DFT results

Within r2SCAN+rVV10, TlGeICl2 in #8 is found to have an energy above hull of 48 meV/atom, a cohesive energy of 2.94 eV/atom, a density of 4.75 g/cm³ and a formation energy with spin-orbit coupling of -0.804 eV/atom. Be2PtNb2 in #127 was studied in r2SCAN, where its permittivity at 633 nm (ε1) equals 5.3 and its permittivity at 633 nm (ε2) equals 28. Within r2SCAN+rVV10, AgInSnSe4 in Imma is found to have a mean Bader basin volume (Ag) of 23.9 Å³, a mean Bader basin volume (In) of 16.7 Å³, a mean Bader basin volume (Sn) of 17.4 Å³ and a mean Bader basin volume (Se) of 30.5 Å³. Within r2SCAN, triclinic NbRbO3 is found to have a distance to the next valence band of 0.09 eV.